Calculated properties

Calculations on vacancy-mediated migration of Ta in zirconium diboride (space group P6/mmm) (on Zr's site, paired with a vacancy of Zr) with RPBE on r2SCAN geometries (remark: not checked against measurements; activation energies built on it missed their lab check) yield a migration barrier (within the (001) plane) of 6.74 eV, a upper bound on the migration barrier (in all three dimensions) of 8.01 eV and a top of the highest hop in which the guest moves (above the lowest guest-vacancy pair) of 6.74 eV.

With PBEsol on r2SCAN geometries, we obtain for vacancy-mediated migration of Zr in dititanium nitride (space group P4_2/mnm) (on Ti's site, paired with a vacancy of Ti) (remark: not checked against measurements; activation energies built on it missed their lab check) a migration barrier (along [001]) of 2.39 eV, a upper bound on the migration barrier (in all three dimensions) of 2.43 eV and a top of the highest hop in which the guest moves (above the lowest guest-vacancy pair) of 2.01 eV.